Within rev-vdW-DF2//r2SCAN+rVV10, the etch step (*CH2)2(*O)SiF + H2O(g) → (*CH2)(*O)SiF(OH) + *CH3 (H2O breaking the Si-C back bond; CH2 in place of two of the site's O neighbours) on hydroxylated α-cristobalite SiO₂(101) surface with a single-silanol density of 4.9 OH/nm² (1.63 nm² cell) (remark: r2SCAN+rVV10 missed its lab check on barriers) is found to have a barrier height measured from the adsorbed state of 2.21 eV, a transition-state energy vs. reactants at infinite separation of 1.65 eV and a transition-state energy relative to the final state, E_TS − E_FS of 2.06 eV.
One N2 molecule in amorphous Si₄₄N₆₂H₂₆ (a model of SiN:H at 20 at.% H concentration) (at one cell's lowest site, centred 2.23 Å from the nearest atom of the undisturbed glass, closest contact N to H 2.23 Å, at rest) was studied in r2SCAN+rVV10 (remark: the glass is a bond-switching model; for the intact gas, which may also react with the glass), where its highest harmonic frequency of the guest (host atoms fixed) equals 2470 cm-1, its harmonic vibrational frequency of the guest's 2nd highest mode with the glass atoms frozen equals 210 cm-1, its harmonic wavenumber ν̃ of the 3rd highest guest mode in a rigid glass matrix equals 200 cm-1, its 4th highest harmonic frequency of the guest (host atoms fixed) equals 150 cm-1, its 5th highest harmonic frequency of the guest (host atoms fixed) equals 140 cm-1 and its 6th highest harmonic frequency of the guest (host atoms fixed) equals 80 cm-1.
Within one-shot HSE06 on r2SCAN+rVV10 orbitals and geometries, an unsupported 5-cation-layer HfO₂ (101) slab cleaved from the tetragonal P42/nmc phase (indexed on a 3.6 × 3.6 × 5.2 Å cell, with 2 × (O replaced by NH) on each face per 45 Å² cell) (remark: not checked against measurements) is found to have an energy of the parent bulk crystal relative to the bulk monoclinic (P21/c) phase of 155.5 meV per cation.
two layers of pseudomorphic Co on Cu(111) was studied in DFT (PBEsol) (remark: the added element's arrangement is assumed), where its vacuum work function equals 5.04 eV.
Within PBEsol on r2SCAN geometries, an extra Bi atom in amorphous Al2O3 (charge +1, Fermi level at mid-gap, mean over cells' lowest sites) (remark: not checked against measurements; a learned potential made the glass) is found to have a solution energy relative to bulk Bi of 2.52 eV and a dissolution energy with respect to a free Bi atom of -0.38 eV.
Within ωB97M-V//ωB97X-D3(BJ), the gas-phase dissociative ionization e⁻ + SnMe2Br2 → SnMeBr2⁺ + CH3 + 2 e⁻ (remark: not checked against measurements) is found to have a reaction threshold energy from thermochemistry at 0 K of 10.44 eV.
Within HSE06 ΔSCF on HSE06+D3(BJ) geometries, the mean line of the regular N atoms inside the h-BN in a stack of h-BN on monolayer MoS2 (remark: one small model of the interface) is found to have a core-level N 1s binding energy (from the valence band maximum of monolayer MoS2, calibrated to one measured line) of 396.22 eV.
Within optB88-vdW//rev-vdW-DF2, an acac adlayer on Al/Ni-terminated NiAl(110) (1.64 nm² cell, acac: acetylacetonate) (remark: not checked against measurements; the surface itself rearranges; at best metastable in rev-vdW-DF2; may be far too high, as forms that rebuild the surface were set aside) is found to have a Ē_f per adsorbate (θ = 4.9 nm⁻², zero of energy: CH₄(g), H₂O(g), H₂(g)) of 4.69 eV.
Within DFT (PBEsol), the Li-Ir compound LiIr (No. 187) (remark: not checked against measurements) is found to have a dimensionless electron–phonon coupling λ_el-ph of 0.328, a λ_tr along the a axis of 0.491, a λ_tr along the c axis of 0.395 and an ω_ln (log-averaged phonon frequency) of 14.5 meV.
*CH₃NH₂ → *CH₂NH₂ + *H over W(110) was studied in r2SCAN+rVV10//rev-vdW-DF2 (remark: the same calculation in rev-vdW-DF2 missed its lab check), where its E_TS − E_IS, with the adsorbed reactant as initial state equals 0.69 eV and its transition-state energy referenced to the vapor-phase reactant equals -0.84 eV.
Within DD-PBE0, self-trapped holes (a peroxide at charge +2) in amorphous In-Zn oxide (In:Zn = 1:1) (on atoms within a few Å of an O site at the top of the valence band, originally bonded to Zn at 2.00 Å, In at 2.09 Å, Zn at 2.09 Å, In at 2.17 Å, Fermi level at the conduction band minimum, against the perfect film) (remark: a learned potential made the glass; not checked against measurements, and a related check on crystals missed; one site in one model) is found to have a formation energy at charge +2 of 2.41 eV.
An O atom (bonded to 1 In, 1 Ga and 2 Zn; to 1 In, 1 Ga and 1 Zn without the defect; 3.92 Å from the defect) at an O vacancy (charge 0; the missing O was bonded to 4 In; nearest metals In at 1.7 Å, In at 1.9 Å, In at 2.1 Å, In at 2.6 Å and Zn at 3.2 Å) in amorphous In-Ga-Zn-O (In:Ga:Zn = 5:1:3) was studied in r2SCAN meta-GGA (remark: not checked against measurements; a learned potential made the glass; it may ionize in a larger cell; with the core hole its sign may differ), where its O 1s XPS binding energy shift (initial-state approximation) referenced to the mean of all O sites in the defect-free film equals 0.10 eV and its change in the atom's initial-state O 1s binding energy on introducing the defect equals 0.23 eV.
Within r2SCAN meta-GGA, polar orthorhombic (Pca21) ZrO2 ((101) film at -1% biaxial strain, single domain, axis 1 the long one and 3 along the polarization as counted from fluorite) (remark: not checked against measurements) is found to have a C11 of 380 GPa, a C22 of 384 GPa, a C33 of 381 GPa, a C23 of 129 GPa, a C13 of 112 GPa and a C12 of 153 GPa.
the attack of HF on Si(OH)₃-OTi(OH)₃ (a cluster representing titanium silicate) that breaks the Si–O bond in water (3 further explicit waters, etchant at 1 mol/L, associative path) was studied in r2SCAN-D4/SMD//B3LYP-D4 (remark: this method missed its lab check; the change with temperature is unreliable; the metal has fewer neighbors than in many solids, so may react far more easily than its film; the metal may hold too few waters; forms with a further bridge, which can be much lower, were left out), where its log10 k (Eyring, per bond, k in s⁻¹, 80 °C, 1 M etchant) equals 5.2.
Within HSE06 ΔSCF on r2SCAN geometries, an O atom (neighbours Ga at 1.80 Å (which has 4 O), Zn at 1.91 Å (2 O), In at 2.12 Å (5 O); 3.22 Å from the defect) at an O vacancy (charge 0; the missing O was bonded to 2 In, 1 Ga and 1 Zn; nearest metals Ga at 1.6 Å, Zn at 1.7 Å, In at 2.5 Å, In at 3.2 Å and Ga at 3.8 Å) in amorphous InGaZnO4 of low density (5.24 g/cm³) (remark: not checked against measurements; a learned potential made the glass) is found to have an O 1s core-level binding energy shift relative to the O average in the defect-free film of -0.81 eV.
Y-doped ferroelectric orthorhombic HfO₂ (Pca2_1, 12.5% of cation sites) with charge-compensating vacancies on 3.12% of the O sites and the dopants successively filling adjacent cation planes perpendicular to the a axis (stress-free, Hf28Y4O62 cell) was studied in r2SCAN+rVV10, where its average Bader charge per Y atom equals 2.24 e, its average Bader charge per Hf atom equals 2.72 e and its average Bader charge per O atom equals -1.38 e.
Within r2SCAN + T-matrix, a Si interstitial in boron nitride (No. 216) (neutral) (remark: not checked against measurements) is found to have a frequency of resonant phonon scattering of 5.4 THz.
SiH₃SiH₂SiH₂(ads) on C54-TiSi₂(111) (Si-term., 8.8 Br/nm² preadsorbed) (1.36 nm² cell) was studied in rev-vdW-DF2 (remark: the surface itself rearranges; the layer rearranges into a higher form than its reference, and a lower one may exist; the layer has a lower arrangement that the search missed; the search may have missed a lower arrangement of the layer; may include a further rebuilding of the surface; the layer is metastable), where its net adsorbate charge (Bader partitioning of the electron density) equals 0.22 e, its Δφ on adsorption equals -0.13 eV and its highest harmonic wavenumber of the adsorbate equals 2166 cm-1.
Within PBE0-D3(BJ) on r2SCAN+rVV10 geometries, the reaction Si-C + HF → Si-F + H-C of one molecule with one Si-C bond in carbon-bridged OSG (SiCOH) with bridging CH₂:O = 1:3 (model Si₃₂C₁₆O₄₈H₃₂) (at one 1.86 Å bond picked as typical, with the attacked Si bonded to 2 O and 2 C, and the leaving C to 2 H and 2 Si at angles of 107°, 110° and 115° to the bond) (remark: not checked against measurements; the glass is a bond-switching model) is found to have a relative energy ΔE of the reactant complex (free gas + empty glass = 0) of -0.45 eV.
Within r2SCAN meta-GGA, Cu at the Rh(111)/β-Si₃N₄(0001) coincidence interface (substituting for Rh 1.1 Å from the interface plane, one solute atom per 1.56 nm², matched at 25:3 surface cells, rotated by 30°, Si3N4 strained by 2% and 2%) (remark: not checked against measurements; an idealized interface, with no sites tried inside the Si3N4) is found to have a solute binding energy relative to a substitutional site in bulk Rh, negative if bound of -0.48 eV.
the gas-phase dissociative ionization e⁻ + SiOBr2 → SiOBr⁺ + Br + 2 e⁻ was studied in B2GP-PLYP-D3(BJ)//ωB97X-D3(BJ) (remark: not checked against measurements), where its reaction threshold energy from thermochemistry at 0 K equals 12.51 eV.
The initial uptake of SiH3Cl with no inhibitor on Si(110), with one H on each top Si atom versus amorphous SiO2 with 4.1 OH per nm² (precursor at 10 Pa) was studied in transition-state theory on optB88-vdW//r2SCAN+rVV10 (no better than guessing on published processes) (remark: r2SCAN+rVV10 missed its lab check on sticking probabilities; first steps on ideal surfaces, not a film's selectivity; one patch of a glass that a learned potential made; the limits are for a further step that takes 1 s or no time; the slab has a lower form; this approach missed its lab check on selectivity), where its lower limit of log10 of the uptake rate on H-terminated Si(110) over that on SiO2 (400 °C) equals -10.2, its lower limit of log10 of the uptake rate on H-terminated Si(110) over that on SiO2 (500 °C) equals -8.8, its lower limit of log10 of the uptake rate on H-terminated Si(110) over that on SiO2 (600 °C) equals -7.7, its upper limit of log10 of the uptake rate on H-terminated Si(110) over that on SiO2 (400 °C) equals -7.3, its upper limit of log10 of the uptake rate on H-terminated Si(110) over that on SiO2 (500 °C) equals -6.3 and its upper limit of log10 of the uptake rate on H-terminated Si(110) over that on SiO2 (600 °C) equals -5.5.
fluorine incorporated in place of oxygen in an amorphous oxide of In, Ga and Zn in the atomic ratio 3:2:1 (at an O site originally bonded to Ga at 1.91 Å, In at 2.17 Å, In at 2.21 Å, Zn at 2.24 Å, Fermi level at the conduction band minimum, against ½F2 and ½O2) was studied in r2SCAN meta-GGA (remark: a learned potential made the glass; not checked against measurements; one site in one model), where its formation energy at charge +1 equals -1.36 eV.
Sc(CH3NC(CH3)NCH2)(Me-amd)2 adsorbed on Al/Sc-terminated Al3Sc(111) (Me-amd: N,N'-dimethylacetamidinate) was studied in RPBE//rev-vdW-DF2 (remark: the same calculation in rev-vdW-DF2 missed its lab check), where its E_form using solid Sc and CH₄, NH₃ and H₂ gases as references equals 13.56 eV.